clean Si(001)-2×1, with one Ge atom just under the site, reaction Si2H6(g) → Si2H5* + H* (dissociative adsorption) at the two atoms of one dimer (bare Si and bare Si), 2.36 nm² cell
functional: transition-state theory on rev-vdW-DF2//r2SCAN+rVV10
remark: r2SCAN+rVV10 missed its lab check on barriers
log₁₀ of the first-order rate constant for reaction from the adsorbed state, in s⁻¹, at 800 °C: 10.5
log₁₀ of the first-order rate constant for reaction from the adsorbed state, in s⁻¹, at 1000 °C: 10.6

bare Si(100), with buckled dimers (p(2×2)), reaction SiCl4 → SiCl3* + Cl* (dissociative adsorption), slab area 1.18 nm² per cell
functional: transition-state theory on r2SCAN+rVV10
remark: this method missed its lab check on barriers
log10 of the first-order rate constant in s⁻¹ for barrier crossing from the adsorbed state at 300 °C: 10.1
log10 of the first-order rate constant in s⁻¹ for barrier crossing from the adsorbed state at 400 °C: 10.4

a-SiO2 with Si-CH3 species at an areal density of 4.1 nm⁻², etch step (*O)3Si(CH3) + HF(g) + NH3(g) → (*O)2SiF(CH3) + *OH + NH3(g) (HF breaking the Si-O back bond, with NH3 as the proton's relay), reaction site: Si, initial bonds to O: 1.62, 1.64 and 1.67 Å, to C: 1.85 Å, bond broken: 1.62 Å, cell area: 1.45 nm²
functional: transition-state theory on HSE06-D3(BJ)//r2SCAN+rVV10 with a ωB97M-V cluster correction
remark: r2SCAN+rVV10 missed its lab check on barriers; may include the release of crowding strain; one patch of a glass that a learned potential made; one site of one small amorphous model; the products lie above the transition state
base-10 logarithm of the first-order rate constant in s⁻¹ for reaction of the adsorbed reactant at 25 °C: 0.8
base-10 logarithm of the first-order rate constant in s⁻¹ for reaction of the adsorbed reactant at 250 °C: 5.4
base-10 logarithm of the first-order rate constant in s⁻¹ for reaction of the adsorbed reactant at 600 °C: 7.8